Calculated properties

At the r2SCAN level, LiInH$_{4}$ [I4$_{1}$/a, No. 88] shows an enthalpy of formation of 0.00 eV per atom.
In experiments on GdFeO3 (Pnma), the saturation magnetisation is 0.00942 T (orthoferrite (perovskite), 298 K, weak net moment of canted antiferromagnet). At the r2SCAN+U level, GdFeO3 [Pnma] shows a highest magnetic moment on any atom of 6.85 Bohr magnetons, a magnetisation μ$_{0M}$ of 0.00 T and an E(lowest non-FM order) − E(FM) of -113 meV per magnetic atom.
According to HSE06, Ca(BH4)2 [C2] has a theoretical VBM–CBM gap of 6.44 eV.
At the r2SCAN level, TlCuMnF$_{6}$ [C2/c, No. 15] (remark: the magnetic order is undecided) shows a highest magnetic moment on any atom of 3.18 Bohr magnetons, a magnetisation μ$_{0M}$ of 0.00 T and an E(lowest non-FM order) − E(FM) of -46 meV per magnetic atom.
According to HSE06, antiperovskite Sr3PbO [Pm-3m] has a theoretical minimum direct energy gap of 0.17 eV.
At the r2SCAN level, NbFeAs [Pnma, No. 62] shows a highest magnetic moment on any atom of 2.60 Bohr magnetons, a magnetisation μ$_{0M}$ of 0.00 T, an abs(P(E$_{F}$)) of 0.0 % and an E(lowest non-FM order) − E(FM) of -34 meV per magnetic atom.
At the r2SCAN level, YNiC$_{2}$ [Cc, No. 9] shows a bulk modulus B of 170 GPa.
At the r2SCAN level, Ba$_{2}$La$_{2}$Co$_{4}$O$_{11}$ [Cmmm, No. 65] shows a mass density of 6.62 g/cm3, an energy relative to the most stable decomposition products of 33 meV atom⁻¹ and a cohesive energy (E$_{coh}$) of 5.56 eV per atom.